First-principles data

## O vacancy near the interface of HfO2 on SiO2 on Si(001), 0.9 Å deep in a-SiO2 on the lower Si(001) face, interface 4, 2 Si neighbours
HSE06 results
remark: one site in one model; a metastable level; not converged with the cell's size; this method missed its lab check; includes rebonding
charge transition level above the Si VBM for +2 → +1, at the fixed geometry of the initial charge state: 0.70 eV
relaxation energy after the vertical transition from charge +2 to +1: 0.42 eV
mass-weighted displacement ΔQ between charge states +2 and +1: 3.2 amu^½ Å

## Si vacancy near the interface of SiO2 on Si(001) under 1.5% biaxial compression, 7.7 Å into the Si from interface 1, at a site bonded to 4 Si
HSE06 results
remark: one site in one model; one charge is only metastable; this method missed its lab check
charge transition level above the Si VBM for +1 → 0, at the fixed geometry of the initial charge state: 0.25 eV
relaxation energy after the vertical transition from charge +1 to 0: 0.29 eV
charge transition level above the Si VBM for 0 → +1, at the fixed geometry of the initial charge state: -0.30 eV
relaxation energy after the vertical transition from charge 0 to +1: 0.26 eV
mass-weighted displacement ΔQ between charge states +1 and 0: 6.8 amu^½ Å